Simulation summary

- fluorite-type NbH2 (Fm-3m, cubic), [001] axis strained uniaxially by +2.4%: GGA-PBEsol crystal density 6.783 g/cm3, average distance from each atom to its closest neighbor 1.962 Å, distance from niobium to the closest atom in its first coordination shell 1.962 Å, distance from niobium to the furthest atom in its first coordination sphere 1.962 Å, average lateral strain -0.791 %
- GaBP2 (P-4m2): PET-OMat-S (machine-learned potential) compression modulus 110 GPa
- TiRu2Al (P4/mmm, tetragonal): PET-OMat-S (machine-learned potential) cell volume per atom 14.1 A^3/atom
- Rb (Im-3m), at 6 GPa: r²SCAN ρ(300 K) 16.5 μΩ·cm; vs lab value: Rb (bcc, Im-3m) at ambient pressure: resistivity = 13.1 μΩ cm (298 K)
- marcasite-type FeP2 (Pnnm): PET-OMAD-S (machine-learned potential) cell volume per atom 12.3 A^3/atom
- In2AlP3 (P3m1, trigonal): PBE0 calculated band-gap energy 2.70 eV
- BN (P-6m2, hexagonal), (0001) biaxial strain, ε = -3%: non-SCC DFTB+LJ (tight binding) (remark: doubtful) hole eff. mass (directional harmonic avg.) 0.857 m_e
- CdIn (Fd-3m): LDA (VWN) calculated band-gap energy 0.00 eV
- ScGaPAs (R3m, rhombohedral): DFT-LDA lowest Γ-point phonon frequency excluding acoustic modes (imaginary reported as negative) 43.47 cm-1
- AlBP2 (R3m, rhombohedral), [0001] axis strained uniaxially by +0.8%: PET-MAD-S 1.6 (machine-learned potential) (remark: without LO-TO splitting) ω_max(Γ) 701 cm-1
- TiMo (Cmme, orthorhombic): revPBE near-Fermi-level density of states (DOS, window half-width ≈ 0.2 eV) 1.425 states/eV per atom, mean Fermi speed 2.856 10⁵ m/s
- fluorite-type PbF2, at 10 GPa: PBE0@PBE calculated band-gap energy 6.29 eV; vs lab value: PbF2 (cubic, Fm-3m) at ambient pressure: band gap = 5.0 eV